First-principles data

CoNiSi2Sb2 in R3m, on the lattice of CoNiSi2As2; DFT (PBE); mean distance to the nearest neighbour 2.359 Å; mean distance from the Sb site to its 10 nearest neighbours 2.669 Å
CdLiBi in P4/nmm; DFT (r2SCAN); formation energy -0.3 eV per atom
PdPtSbPb in P3m1; PET-MAD-S 1.6 (machine-learned potential); bulk modulus 99 GPa
Ta₂NbC₃ in P6̄m2, -2% uniaxial strain along [0001]; DFT (r2SCAN) (remark: doubtful: the k-mesh, or the interpolation on it, may be too coarse); lattice constant a 3.728 Å; lattice constant c 12.94 Å; mean distance to the nearest neighbour 2.152 Å; shortest distance from C to its first shell of neighbours 2.150 Å; longest distance from C to its first shell of neighbours 2.162 Å
ordered Sc₀.₅Al₀.₅N in R3̄m; HSEsol; calculated band gap 1.8 eV
GeSi5C6 in P3m1; GFN1-xTB (tight binding); hole mass (harmonic mean over directions) 1.046 m_e
PtNiGe in P3m1; PET-OMat-S (machine-learned potential); volume 15 Å³ per atom
ordered Ga₀.₅Al₀.₅N in R3̄m, +1% biaxial strain in the (0001) plane; DFT-LDA; energy relative to the unstrained cell 3.335 meV/atom; mean in-plane stress, positive in tension 6.676 GPa